DFT results

tetragonal Bi1 Ga1 O2 S1 (P4mm, No. 99) by MS1 => mh* (harmonic average over directions) 0.732 mₑ
tetragonal Bi1 P1 S1 Sr4 (I4mm, No. 107), P = 2 GPa by r²SCAN => mh* (harmonic average over directions) 0.518 mₑ
orthorhombic Br3 Cl4 Cs4 I1 Pb2 (Amm2, No. 38) by r²SCAN => mh* (harmonic average over directions) 0.445 mₑ, median photon energy hν for optical transitions 7.518 eV
trigonal H2 S1 Te1 Y2 (P-3m1, No. 164) by PBEsol+SOC => mh* (harmonic average over directions) 0.319 mₑ
rhombohedral MgSnO3 (magnesium metastannate) (R32, No. 155) by r²SCAN (remark: doubtful) => mh* (harmonic average over directions) 2.140 mₑ
RbKC2O2 (Cmcm) by PBEsol (remark: doubtful) => mh* (harmonic average over directions) 2.470 mₑ
rhombohedral I6 In2 La1 Na1 (R3, No. 146), uniaxial [0001] strain of -1.5% by r2SCAN-L => mh* (harmonic average over directions) 1.497 mₑ
tetragonal Ba3 Ge1 S4 (P4/mmm, No. 123), at the lattice parameters of Ba3SnS4 by mBJ => mh* (harmonic average over directions) 0.463 mₑ
LiAlSiGeO6 (P2), +1% biaxial strain in the (010) plane by PBEsol => mh* (harmonic average over directions) 2.489 mₑ, E_strained − E_unstrained 0.929 meV atom⁻¹, average in-plane stress (tensile positive) 1.082 GPa
monoclinic As1 B8 N2 P3 Sb2 (C2, No. 5) by PBEsol (remark: doubtful) => mh* (harmonic average over directions) 0.433 mₑ
monoclinic C8H18N2S4 (C2/m, No. 12) by rVV10 => mh* (harmonic average over directions) 2.798 mₑ
tetragonal Ge1 Mg1 Na2 S4 (I-42m, No. 121) by LDA => mh* (harmonic average over directions) 0.916 mₑ
triclinic Al1 S1 Sb1 Se3 (P1, No. 1) by TASK (remark: doubtful) => mh* (harmonic average over directions) 1.473 mₑ
monoclinic Sn3O4 (tritin tetroxide) (P21/c, No. 14), +1.5% strain along the [001] axis, no transverse cell relaxation by LAK => mh* (harmonic average over directions) 2.261 mₑ
K2BaMnV2O8 (P-3m1) by AM05+U (remark: doubtful) => mh* (harmonic average over directions) 4.415 mₑ
Ga7AlS8 (P3m1), +2% biaxial strain in the (0001) plane by PBEsol+D3(BJ) => mh* (harmonic average over directions) 0.588 mₑ